We ran r²SCAN on the (101) surface of YRhGe in Pnma (ending in Y2Ge over Rh) and found that its outer atoms move out from slab middle (Y) is -0.06 Å and its outer atoms move out from slab middle (Ge) is -0.04 Å.
When Co incorporated on the Mg sublattice (Co$_\text{Mg}$) in ordered Mg$_{0.5}$Hg$_{0.5}$SiP$_{2}$ in I-4, tetragonal (in the growth that favours it most) is calculated with r2SCAN with HSE06 band edges, the formation energy with Fermi level in mid gap is 1.50 eV.
When P incorporated on the Si sublattice (P$_\text{Si}$) in Zr$_{3}$SiO$_{8}$ in I-42m, tetragonal is calculated with r2SCAN with HSE06 band edges (remark: further charges may be stable), the transition level above valence band (+1/0) is 4.84 eV and the transition level below conduction band (+1/0) is 0.81 eV.
When the (111) surface of orthorhombic Mn2B in Fddd (ending in Mn over 2 Mn) is calculated with r²SCAN, the moment within spheres of topmost atoms (Mn) is 3.73 μB.
We ran HSE06 on the Ca–Zr complex (Ca$_\text{Y}$–Zr$_\text{Y}$) in cubic yttrium sesquioxide and found that its binding energy (positive if they attract) (Ca_Y(0) + Zr_Y(+1) → Ca_Y–Zr_Y(+1)) is 0.17 eV, its binding energy (positive if they attract) (Ca_Y(-1) + Zr_Y(+1) → Ca_Y–Zr_Y(0)) is 0.37 eV, its binding energy (positive if they attract) (Ca_Y(-1) + Zr_Y(0) → Ca_Y–Zr_Y(-1)) is 0.07 eV and its binding energy (positive if they attract) (Ca_Y(-1) + Zr_Y(-1) → Ca_Y–Zr_Y(-2)) is -0.18 eV.
When Mg on B's site next to a vacancy of N in BN in F-43m is calculated with PBE0 (remark: v_N can rearrange into a lower defect), the binding energy (positive if they attract) (Mg_B(0) + v_N(+2) → Mg_B–v_N(+2)) is 3.77 eV, the binding energy (positive if they attract) (Mg_B(-1) + v_N(+2) → Mg_B–v_N(+1)) is 3.72 eV, the binding energy (positive if they attract) (Mg_B(-1) + v_N(+1) → Mg_B–v_N(0)) is 3.30 eV, the binding energy (positive if they attract) (Mg_B(-1) + v_N(0) → Mg_B–v_N(-1)) is 3.36 eV and the binding energy (positive if they attract) (Mg_B(-1) + v_N(-1) → Mg_B–v_N(-2)) is 2.37 eV.
We ran r2SCAN with HSE06 band edges on Zn incorporated on the Cu sublattice (Zn$_\text{Cu}$) in silver copper oxide (AgCu$_{3}$O$_{2}$) in R-3m, rhombohedral (remark: further charges may be stable) and found that its transition level above valence band (+1/0) is 1.34 eV and its transition level below conduction band (+1/0) is 0.61 eV.
When strontium cyanate(11-20) surface in R3c, rhombohedral (outermost layer O, subsurface O and Sr) is calculated with r²SCAN, the filled surface states above valence top is 0.33 eV and the tensile surface stress averaged over directions is 0.5 N/m.
When C incorporated on the P sublattice (C$_\text{P}$) in In$_{3}$CuP$_{2}$Te$_{2}$ in P-4m2, tetragonal is calculated with DD-RSH-CAM, the transition level above valence band (0/-1) is 0.04 eV and the transition level below conduction band (0/-1) is 0.93 eV.
When the (101) facet of barium arsenide (Ba$_{3}$As$_{4}$) in Fdd2, orthorhombic (outermost layer 2 As, subsurface 3 Ba, from the bulk band edges) is calculated with HSE06, the electron affinity is 2.90 eV.
When CaZnF4 in I41/a is calculated with r²SCAN, the formation energy is -3.40 eV per atom.
When the (001) facet of tellurite (tellurium(IV) oxide) (outermost layer Te, subsurface 2 O, from the bulk band edges) is calculated with r2SCAN+rVV10, the electron affinity is 2.30 eV.
We ran r²SCAN on rutile-type palladium difluoride(102) surface (outermost layer F, subsurface Pd) and found that its outer atoms move out from slab middle (F) is -0.42 Å.
When the (11-1) surface of YCu2O4 in C2/c (ending in O over YO, from the bulk band edges) is calculated with HSE06, the electron affinity is 4.42 eV.
We ran r2SCAN with HSE06 band edges on an Y monovacancy (V$_\text{Y}$) in barium yttrium gold sulfide (BaYAuS$_{3}$) in Cmcm, orthorhombic (remark: further charges may be stable; By its imaginary polar vibration the perfect crystal would distort at 0 K, and these numbers are for the undistorted form) and found that its transition level above valence band (+1/-1) is 0.17 eV, its transition level below conduction band (+1/-1) is 2.31 eV, its transition level above valence band (-1/-2) is 0.47 eV, its transition level below conduction band (-1/-2) is 2.01 eV, its transition level above valence band (-2/-3) is 0.74 eV and its transition level below conduction band (-2/-3) is 1.74 eV.
When Ge incorporated on the P sublattice (Ge$_\text{P}$) in orthorhombic cadmium diphosphide (site 4a at 0.12 0.44 0.35) is calculated with r2SCAN with HSE06 band edges, the zero phonon line (electron capture at charge 0) is 1.39 eV, the relaxation energy (electron capture at charge 0) is 0.17 eV, the mean phonon energy (electron capture at charge 0) is 22 meV, the lower bound on the Huang Rhys factor (electron capture at charge 0) is 7.7, the classical barrier to nonradiative capture (electron capture at charge 0) is 2.22 eV and the emission peak if radiative (electron capture at charge 0) is 1.22 eV.
We ran HSE06 on a S-on-F antisite (S$_\text{F}$) in AgBaSF in P4/nmm, tetragonal (remark: further charges may be stable) and found that its transition level above valence band (0/-1) is 0.49 eV and its transition level below conduction band (0/-1) is 2.04 eV.
We ran HSE06 on strontium tetrachloroaluminate in P2/c, monoclinic and found that its computed layer band gap is 7.07 eV.
When Fe incorporated on the Y sublattice (Fe$_\text{Y}$) in barium yttrium silver selenide (BaYAgSe$_{3}$) in Cmcm, orthorhombic (in the growth that favours it most) is calculated with r2SCAN+rVV10 with HSE06 band edges, the formation energy with Fermi level in mid gap is 1.05 eV.
We ran HSE06 on the H–O complex (H$_\text{i}$–O$_\text{i}$) in monoclinic zirconium(IV) oxide and found that its binding energy (positive if they attract) (Fermi level at mid-gap) is 1.01 eV, its binding energy (positive if they attract) (Fermi level at the conduction band's bottom) is -0.16 eV and its binding energy (positive if they attract) (between neutral defects) is 2.61 eV.
When the W–vacancy complex (W$_\text{In}$–V$_\text{Zn}$) in indium gallium zinc oxide in P2/m, monoclinic (an ordered alloy) is calculated with HSE06, the net spin moment (charge +2) is 1 μB, the net spin moment (charge +1) is 0 μB and the net spin moment (charge 0) is 1 μB.
When a Cu interstitial (Cu$_\text{i}$) in Cu$_{2}$AgPS$_{4}$ in Pmn2$_{1}$, orthorhombic is calculated with HSE06, the transition level above valence band (+1/-1) is 1.79 eV and the transition level below conduction band (+1/-1) is 0.64 eV.
When the (100) facet of Ba-In-Sn compound Ba$_{3}$In$_{4}$Sn$_{4}$ in Immm, orthorhombic (outermost layer Ba$_{3}$In$_{4}$Sn$_{4}$, subsurface Ba$_{3}$In$_{4}$Sn$_{4}$) is calculated with r²SCAN, the surface energy is 0.53 J/m².
We ran r2SCAN+rVV10 on B1 barium monoselenide(210) surface (outermost layer BaSe, subsurface BaSe) and found that its outer atoms move out from slab middle (Ba) is -0.11 Å and its outer atoms move out from slab middle (Se) is -0.05 Å.
We ran r²SCAN on the (001) surface of Sr6Y2Al4O15 in C2 (ending in SrO over Sr and, on the other side, ending in Sr over O) and found that its mean surface energy is 1.30 J/m², its filled surface states above valence top is 0.90 eV, its empty surface states below conduction bottom is 1.24 eV and its mean tensile surface stress averaged over directions is -0.6 N/m.
When Si incorporated on the B sublattice (Si$_\text{B}$) in Pb$_{2}$BO$_{3}$Br in P321, trigonal is calculated with HSE06, the transition level above valence band (+1/-1) is 3.32 eV and the transition level below conduction band (+1/-1) is 0.96 eV.
When the (110) surface of ZnBeSe2 in Pna21 (ending in Zn over Se, from the bulk band edges) is calculated with HSE06, the ionization energy is 6.33 eV.
When Y2P in P-3m1 is calculated with r2SCAN+rVV10, the exfoliation energy is 118.8 meV/Å², the exfoliation energy is 524 meV/atom, the layer states at Fermi level is 0.96 per eV per atom, the layer work function is 3.42 eV and the layer thickness between outermost nuclei is 3.11 Å.
We ran r2SCAN+rVV10 on a small electron polaron in C$_{10}$H$_{10}$Na$_{2}$O$_{8}$S$_{2}$ in P2$_{1}$/c, monoclinic (remark: the carrier may be free) and found that its trapping energy is 0.31 eV, its level below conduction band is 0.74 eV and its distortion energy is 0.43 eV.
We ran r2SCAN+rVV10 with HSE06 band edges on a H interstitial defect (H$_\text{i}$) in strontium copper antimonide (SrCuSb) in P6$_{3}$/mmc, hexagonal (in the growth that favours it most) and found that its formation energy with Fermi level in mid gap is 0.36 eV.
We ran r2SCAN+rVV10 on L-antimony(III) oxide fluoride(001) surface in Pnma, orthorhombic (outermost layer Sb, subsurface O) and found that its surface energy is 0.26 J/m².
We ran r²SCAN on BaMg$_{2}$B$_{2}$O$_{6}$(010) surface in P-1, triclinic (outermost layer O, subsurface O and MgB) and found that its empty surface states below conduction bottom is 0.11 eV and its tensile surface stress averaged over directions is 0.7 N/m.